Within Stillinger-Weber (force field), Zn₄Se₃Te (space group R3m) (remark: without LO-TO splitting) is found to have a highest zone-center phonon frequency of 327 cm⁻¹.
GaBNAs (space group P-6m2) was studied in rev-vdW-DF2, where its volume equals 16.2 Å³ per atom.
TaWV₂S₈ (space group Pmm2) (+0.8% biaxial strain in the (010) plane) was studied in r²SCAN+D3(BJ), where its lattice constant a equals 3.241 Å, its lattice constant b equals 12.11 Å, its lattice constant c equals 5.620 Å, its density equals 5.442 g/cm³, its mean distance to the nearest neighbour equals 2.391 Å and its shortest distance from V to its first shell of neighbours equals 2.365 Å.
Within HISS, Fe₃PtB₂ (space group Fmm2) (on the lattice of Fe3NiB2) is found to have a calculated band gap of 0.00 eV.
CsVI₃ (space group P6₃/mmc) was studied in r²SCAN (remark: not the ground state), where its largest spin moment on one atom equals 2.796 μB. Measurements on CsVI3 (P63/mmc) find an ordered moment of 1.64 μB (CsNiCl3 type, for V, neutron diffraction).
ScBrI2 (space group C2/m) was studied in BEEF-vdW, where its formation energy equals -1.56 eV per atom.
La₃Y₃InGa₂Ge₃ (space group C2) (+3% biaxial strain in the (001) plane) was studied in PET-OMat-S (machine-learned potential), where its volume equals 27.5 Å³ per atom.
Within PET-MAD-S 1.6 (machine-learned potential), W₄MoC₄ (space group I4/m) is found to have a volume of 10.9 Å³ per atom.